Computed values

crystal; space group; functional; remark; result
FeRuTe4; #10; DFT (r2SCAN); -; "elastic constant (C11) 187 GPa; elastic constant (C12) 72.0 GPa; elastic constant (C13) 48.1 GPa; elastic constant (C22) 198 GPa; elastic constant (C23) 36.5 GPa; elastic constant (C33) 245 GPa"
Zr6GeP2; P-62m; DFT (r2SCAN); metallic, and in good metals electrons carry most of the heat; "bulk over shear modulus 1.78; longitudinal sound speed 6.09 km/s; transverse sound speed 3.45 km/s; mean sound speed 3.83 km/s; Debye temperature 426 K; minimum lattice thermal conductivity 1.0 W/(m K)"
WNi14Ge; #123; DFT (r2SCAN); -; "electrons per atom (filled shells, Ge 4p) 3.2; band centre from the Fermi level (filled shells, Ge 4p) -5.11 eV"
bismuth oxysulfide; #164; r2SCAN shifted to the HSE06 gap; -; "theoretical onset above band gap 0.46 eV; onset of direct absorption at 10 per μm 3.09 eV; direct absorption at 589 nm 0.00 per μm; efficiency of an ideal solar cell 0.5 μm thick by direct absorption 5.3 %"